* indium gallium oxide (amorphous, 1 In per 2 Ga), O atom (neighbours Ga at 1.85 Å (which has 5 O), Ga at 1.91 Å (3 O), In at 2.12 Å (6 O); 2.61 Å from the defect) at an O vacancy holding one H (charge -1; as H on metal; the missing O was bonded to 2 Ga; nearest metals Ga at 1.4 Å, Ga at 1.7 Å, Ga at 2.6 Å, In at 2.9 Å and In at 3.5 Å): DFT-r2SCAN (remark: not checked against measurements; a learned potential made the glass; metals trap two of the electrons, and in HSE06 such forms are almost never as stable as charge +1; without the cell's charged background, about 0.2 eV higher per unit of positive charge; with the core hole its sign may differ) initial-state O 1s binding-energy shift (relative to its element's mean in the defect-free film) -0.33 eV, initial-state O 1s binding-energy shift (relative to the same atom without the defect) -0.34 eV
* 3C-SiC in F-43m, defect pair of the Si vacancy and P incorporated on the Si sublattice, 3C polytype, charge 0, spin 3/2, about Cs symmetry, nucleus: C with 3 Si at 1.84 Å, with the most spin: DFT-HSE06 principal ¹³C hyperfine value (smallest in size) 21.8 MHz, principal ¹³C hyperfine value (middle in size) 21.8 MHz, principal ¹³C hyperfine value (largest in size) 80.7 MHz, core-polarization part of the isotropic ¹³C hyperfine coupling -22.6 MHz
* alpha-Al2O3 in R-3c, Pb on Al's site, net spin 0 μB at charge +1 and 1 μB at charge 0: HISS (remark: such barriers missed their lab check, and real ones can be far lower) classical capture barrier from the configuration-coordinate curves (electron capture at charge +1) 1.13 eV, Marcus capture barrier (electron capture at charge +1) 1.25 eV, classical capture barrier from the configuration-coordinate curves (hole capture at charge 0) 2.19 eV, Marcus capture barrier (hole capture at charge 0) 1.54 eV
* initially bare Si0.5Ge0.5(100), with buckled dimers (p(2×2)), after adsorbing 0.8 O per nm², reaction O(g) → O(surface), 1.23 nm² cell: rev-vdW-DF2//r²SCAN+rVV10 (remark: r2SCAN+rVV10 missed its lab check on metals; a rebuilt layer, which a real surface needn't reach; one random arrangement of the alloy) mean reaction energy (from zero up to this coverage) -6.75 eV
* bare r-TiO<sub>2</sub>(110) (rutile phase), surface Ti atom (bonded to 5 O, and to N of the adsorbate; 1.2 Å below the adsorbate-free surface's top heavy atom; one of 2 alike) beside the adsorbed product of the step N2H4 → NHNH2* + H* (N2H4 dissociates at a bond to H), surface concentration Γ = 0.87 nm⁻²: PBEsol ΔSCF on r²SCAN+rVV10 geometries (remark: the product may have lower forms; less sure for a transition metal in a compound) core-level Ti 2p3/2 binding-energy shift (relative to the substrate's own line) -0.10 eV
* a free-standing (0001) film of 7 cation layers cut from α (corundum, R-3c) Al2O3, indexed on a 4.8 × 4.8 × 13.0 Å cell, 2×2 cell, bare, doped with 1 In for Al per 78 Å² cell, dopants in the second cation layer: LDA on r²SCAN+rVV10 geometries (remark: not checked against measurements) solution energy (taking up bixbyite In2O3 and giving off corundum) 1.108 eV per In, change on doping in the vacuum-level step (face near the dopants minus far face) -0.10 eV
* adsorbate-free TiN(100), reaction B2H6 → H* + B2H5* (dissociative adsorption), in-plane supercell area 1.16 nm²: rev-vdW-DF2//r²SCAN+rVV10 (remark: r2SCAN+rVV10 missed its lab check on barriers; a lower path may exist) activation barrier (from the adsorbed state) 1.66 eV, transition-state energy (relative to the separated reactants) 1.21 eV, reverse barrier 0.39 eV, overall barrier (largest rise from any state to a later one) 1.66 eV
* ligand dissociation (Al(CH<sub>3</sub>CH(CH<sub>2</sub>)CH<sub>3</sub>)3Cl* → Al(CH<sub>3</sub>CH(CH<sub>2</sub>)CH<sub>3</sub>)2Cl* + CH<sub>3</sub>CH(CH<sub>2</sub>)CH<sub>3</sub>*) on the Al termination of NiAl(100): rev-vdW-DF2 Al-C distance in the transition state (breaking bond) 3.25 Å, magnitude of the transition state's imaginary frequency (rigid slab) 36 cm-1, net Bader charge on the adsorbate in the transition state -1.09 e, zero-point correction to the forward barrier 0.00 eV
* a-InGaZnO (In:Ga:Zn = 3:2:1), Ga atom (bonded to 4 O; 3.42 Å from the defect) at an O vacancy holding two H (charge 0; as two H on metals; the missing O was bonded to 1 In, 1 Ga and 1 Zn; nearest metals Ga at 1.8 Å, Zn at 1.9 Å, In at 2.2 Å, Ga at 3.2 Å and Ga at 3.5 Å): LAK on r²SCAN geometries (remark: such values missed their lab check; a learned potential made the glass) quadrupole coupling C_Q of ⁷¹Ga 19.4 MHz
* OH-terminated amorphous SiO<sub>2</sub> (4.1 OH/nm²), reaction O-H* + O-Mn(iPr-amd)* → (O)2Mn* + HiPr-amd (later ligand exchange; following O-H* + Mn(iPr-amd)2 → O-Mn(iPr-amd)* + HiPr-amd; the grafted Mn is bonded to one O and one OH of the surface; iPr-amd = N,N'-diisopropylacetamidinato), in-plane supercell area 1.45 nm²: r²SCAN+rVV10 (remark: one patch of a glass that a learned potential made) H-N distance at the transition state (a bond that the reaction forms) 1.42 Å, O-H distance at the transition state (a bond that the reaction breaks) 1.12 Å, Mn-N distance at the transition state (a bond that the reaction breaks, shorter of two) 2.04 Å, Mn-N distance at the transition state (a bond that the reaction breaks, longer of two) 2.27 Å, lower bound on the transition state's imaginary frequency 562 cm-1
* monoclinic HfO<sub>2</sub> in P2<sub>1</sub>/c, defect pair of S incorporated on the O sublattice and Al incorporated on the Hf sublattice, charge -1, on the O site with 4 Hf at 2.14 to 2.25 Å, atom: S with 1 Al at 2.24 Å, 3 Hf at 2.48 to 2.54 Å and 5 O at 2.72 to 2.85 Å, part of the defect: HSE06 ΔSCF on r²SCAN geometries (remark: such values missed their lab check, which had only other elements) core-level S 2p binding-energy shift (relative to S on O's site at charge 0) 0.11 eV
* an NbOI2-type monolayer of HfOBr2, relaxed from a polar start: PBEsol with spin-orbit coupling (remark: not checked against measurements; it has no polar well) valence band maximum relative to the vacuum above (at Γ) -6.581 eV, conduction band minimum relative to the vacuum above (at Γ) -4.507 eV
* homogeneous gas reaction in which GeH<sub>3</sub>Cl and BH<sub>3</sub> swap ligands to yield GeH<sub>4</sub> and BH<sub>2</sub>Cl: ωB97M-V//ωB97X-D3(BJ) (remark: not checked against measurements) activation enthalpy at 298 K (from separated reactants, singlet path) 39.7 kJ/mol
* the reaction SiH3N(CH3)2* → SiH2N(CH3)2* + H* on Si-terminated NiSi2(111) precovered with 1.7 PF3 per nm², 1.15 nm² cell: harmonic transition-state theory on optB88-vdW//rev-vdW-DF2 (remark: the same calculation in rev-vdW-DF2 missed its lab check on clean surfaces' barriers; the barrier may be too high, as the path starts above the reactants' lowest state; the saddle has no imaginary mode on a rigid slab; any barrier to entering the layer is left out; may be too fast, as any rise to the separated fragments isn't counted) log10 of the reaction probability per collision from the gas (300 °C, if the layer doesn't block it) -0.1
* capacitor at V = 0 (film: wurtzite AlN (0001), both electrodes: RuO<sub>2</sub> (101) with O termination), 8 cation planes thick, rutile RuO2 strained to fit the film, single domain, polarized from bottom to top, with one N moved from the film's outermost layer into the electrode at the bottom interface, one per 50 Å², neutral cell, planes counted from the interface that the polarization points away from: r²SCAN+rVV10 (remark: not checked against measurements; an electrode reconstructed; the vacancy moved or changed its form; the defect may be spread over several sites) out-of-plane polar cation-anion offset in cation plane 1 0.88 Å, out-of-plane polar cation-anion offset in cation plane 2 0.55 Å, out-of-plane polar cation-anion offset in cation plane 3 0.56 Å, out-of-plane polar cation-anion offset in cation plane 4 0.56 Å, out-of-plane polar cation-anion offset in cation plane 5 0.56 Å, out-of-plane polar cation-anion offset in cation plane 6 0.56 Å
* gaseous HNMe2, name: dimethylamine: binary-encounter-Bethe (BEB) theory on G0W0 levels//ωB97X-D3(BJ) (remark: not checked against measurements) electron energy at the peak of the ionization cross section 76 eV
* amorphous In-Zn oxide (In:Zn = 1:1), O atom (bonded to 3 In and 1 Zn; 3.81 Å from the defect) at interstitial H (charge -1; as H on metal; nearest metals In at 1.8 Å, Zn at 2.6 Å, In at 3.1 Å, Zn at 3.1 Å and Zn at 3.1 Å): DFT-r2SCAN (remark: such values missed their lab check; a learned potential made the glass; usually not the lowest form at this charge) quadrupole coupling C_Q of ¹⁷O 2.78 MHz, field-gradient asymmetry η 0.72
* halite-type AlN with antimony replacing 8.33% of the host cations, unstressed, disorder represented by a single Al<sub>44</sub>Sb<sub>4</sub>N<sub>48</sub> quasirandom cell: r²SCAN+rVV10 effective coordination number of Al 5.6, mean bond length of Al 2.032 Å, effective coordination number of Sb 5.4, mean bond length of Sb 2.245 Å, effective coordination number of N 5.5, mean bond length of N 2.040 Å
* a 3-atom W cluster on Si(100)-(2×1), with one Cl on each dimer atom, lowest form found, including any reaction with the surface: r²SCAN+rVV10 (remark: this method missed its lab check; an atom lies within the surface; includes the cost of raising sunken adatoms to the surface; it reacts with the surface, and a lower structure may well be missing) binding energy per atom against isolated adatoms (positive if bound) 1.16 eV
* (010)-oriented β-Ga<sub>2</sub>O<sub>3</sub> with a hydroxylated surface (terminal OH: 5.8 × 10¹⁴ cm⁻², bridging OH: 5.8 × 10¹⁴ cm⁻²), surface O atom (bonded to H and Ga, and to Si of the adsorbate; donating an H bond to Cl; 0.2 Å below the adsorbate-free surface's top heavy atom) beside reacted SiMe3Cl (split into C3H9Si (on O) and Cl (on Ga)), surface concentration Γ = 0.73 nm⁻²: PBEsol ΔSCF on r²SCAN+rVV10 geometries (remark: its lab check passed, but had no case like this; other products may be lower) core-level O 1s binding energy (from the vacuum level of the adsorbate-free surface, calibrated to one measured line) 538.07 eV, core-level O 1s binding-energy shift (relative to the substrate's own line) 2.29 eV
* cuprite Cu<sub>2</sub>O, interstitial Ge (Ge<sub>i</sub>) diffusion, path: the lowest for long-range travel, charge +2: DFT-PBEsol (remark: not checked against measurements) migration barrier 0.14 eV
* cubic Y<sub>2</sub>O<sub>3</sub>, defect pair of an O self-interstitial and Al incorporated on the Y sublattice, most stable geometry for each charge state: DD-r²SCAN (remark: not checked against measurements) relaxation volume (charge +2, Fermi level at the valence band top) -4.1 Å³, relaxation volume (charge +2, Fermi level at the conduction band bottom) 5.2 Å³, slope of the formation energy with tensile biaxial strain in the (001) plane (charge +2, Fermi level at the valence band top, minimum over orientations) -40 meV/%, slope of the formation energy with tensile biaxial strain in the (001) plane (charge +2, Fermi level at the valence band top, maximum over orientations) 184 meV/%, slope of the formation energy with tensile strain under uniaxial stress along [110] (charge +2, Fermi level at the valence band top, minimum over orientations) -40 meV/%, slope of the formation energy with tensile strain under uniaxial stress along [110] (charge +2, Fermi level at the valence band top, maximum over orientations) 103 meV/%
* underdense amorphous InGaZnO<sub>4</sub> of density 4.75 g/cm³, O atom (of a hydroxyl; neighbours Ga at 2.05 Å (which has 5 O), Zn at 2.15 Å (4 O), In at 2.33 Å (5 O); H at 0.972 Å; 0.97 Å from the defect) at interstitial H (charge +1; as a hydroxyl; nearest metals Ga at 2.4 Å, Zn at 2.6 Å, In at 2.7 Å, Ga at 3.2 Å and Zn at 3.3 Å): LAK with a full core hole on r²SCAN geometries (remark: such values missed their lab check; a learned potential made the glass; includes a lasting rearrangement of the glass) shift of the onset of the O K-edge absorption (relative to the same atom without the defect) 2.42 eV, shift of the centroid of the O K-edge absorption (relative to the same atom without the defect) 0.94 eV
* t-Hf<sub>0.5</sub>Zr<sub>0.5</sub>O<sub>2</sub>:Ca (P42/nmc) with 6.25% Ca on the cation sublattice and 3.12% charge-compensating V_O on the O sublattice, +2% biaxial strain relative to the polar phase's (001) plane, lowest-energy orientation for this phase, one Hf<sub>15</sub>Zr<sub>15</sub>Ca<sub>2</sub>O<sub>62</sub> SQS cell: HSE06 on r²SCAN+rVV10 geometries (remark: the same calculation in r2SCAN+rVV10 missed its lab check; the tetragonal cell is distorted, and is tetragonal only on average) energy relative to the polar Pca21 film -2.2 meV per formula unit